Computed values

Compound & System & Method & Remark & Result \\
\hline
pristine TiN(100) & reaction LaCp3 → La(C5H5)2* + C5H5* (LaCp3 = tris(cyclopentadienyl)lanthanum), 10 Pa gas pressure, 1.16 nm² cell & transition-state theory on optB88-vdW//r²SCAN+rVV10 & r2SCAN+rVV10 missed its lab check on sticking probabilities; crowded by its periodic images; the path was followed in a higher electronic state; with estimated vibrations & log10 of the rate constant of the reaction from the adsorbed state in s⁻¹ (250 °C) 10.4 \\
pristine W(110) & reaction WCl5 → WCl4* + Cl* at a full inhibitor layer of butanethiol (bound by BuSH → C4H9S* + ½ H2; 6.1 per nm²), 10 Pa gas pressure, 1.48 nm² cell & transition-state theory on rev-vdW-DF2//r²SCAN+rVV10 & not checked against measurements; from a constrained structure, not a true saddle; the adsorbed precursor is ionized, so this holds only at about one per cell; the inhibitors move aside, over an unknown barrier; the top may be a constrained point on the way into the layer; with estimated vibrations & log10 of the rate constant of the reaction from the adsorbed state in s⁻¹ (400 °C) -14.6 \\
pristine Cu(111) & triisobutylaluminium adsorbed, in-plane cell area 1.48 nm² & r²SCAN+rVV10 & - & molecular adsorption energy (negative if bound) -1.83 eV \\
amorphous HfO2 with 6.7 OH per nm² & reaction Hf(NMe2)4 → HfC8H24N4(H)* (in which the surface's O-H bond parts, with what it took from the surface in brackets; Hf(NMe2)4 = tetrakis(dimethylamido)hafnium) at a full inhibitor layer of benzotriazole (bound by benzotriazole + OH* → C6H4N3* + H2O; 4.2 per nm²), 1.19 nm² cell & r²SCAN+rVV10 & not checked against measurements; a product has no bond to the surface, and might desorb; includes a rearrangement of the surface; one patch of a glass that a learned potential made; other bonds change too; the inhibitors move aside, over an unknown barrier & reaction energy (from the separated reactants to the adsorbed products) -1.03 eV \\
methylated amorphous SiO2 (a model of SiOCH), with 2.8 Si-CH3 and 1.4 OH per nm² & reaction O-[C3H9Si]* + Si(OH)(OtBu)3 → O-Si(OtBu)3* + [C3H9Si]OH (Si(OH)(OtBu)3 = tris(tert-butoxy)(hydroxy)silane) at a full inhibitor layer of (dimethylamino)trimethylsilane (bound by SiMe3(NMe2) + H* → SiC3H9* + C2H7N; 0.7 per nm²), 1.45 nm² cell, gas at 10 Pa & transition-state theory on r²SCAN+rVV10 & not checked against measurements; a higher saddle may lie on the way; from a constrained structure, not a true saddle; one patch of a glass that a learned potential made; the slab may have a lower form; with estimated vibrations & log10 of the net rate per site in s⁻¹, ignoring competing reactions (150 °C) -32.4; log10 of the net rate per site in s⁻¹, ignoring competing reactions (250 °C) -26.9; log10 of the net rate per site in s⁻¹, ignoring competing reactions (350 °C) -23.2 \\
β-Si3N4(0001) with 6.0 Si-H and 6.0 NH per nm² & reaction N-H* + RuCp2 → N-Ru(C5H5)* + CpH (RuCp2 = bis(cyclopentadienyl)ruthenium), 1.50 nm² cell, gas at 10 Pa & transition-state theory on optB88-vdW//r²SCAN+rVV10 & r2SCAN+rVV10 missed its lab check on sticking probabilities; with estimated vibrations & log10 of the rate constant of the reaction from the adsorbed state in s⁻¹ (250 °C) -14.8 \\
bare Ru(0001) & reaction Ru(EtCp)2 → C14H17Ru* + H* (by C-H scission; Ru(EtCp)2 = bis(ethylcyclopentadienyl)ruthenium) at a full inhibitor layer of acetone (bound by acetone → C3H5O* + ½ H2; 4.4 per nm²), less one molecule per cell,, 1.57 nm² cell & optB88-vdW//r²SCAN+rVV10 & not checked against measurements; the inhibitors move aside, over an unknown barrier & reaction energy (from the separated reactants to the adsorbed products) -0.72 eV \\
bare WC(0001), ending in W & reaction Hf(NEtMe)4 → C12H31HfN4* + H* (by C-H scission; Hf(NEtMe)4 = tetrakis(ethylmethylamido)hafnium), 0.88 nm² cell & optB88-vdW//r²SCAN+rVV10 & r2SCAN+rVV10 missed its lab check on barriers; a lower, reacted state exists; crowded by its periodic images & activation barrier (from the adsorbed state) 0.50 eV \\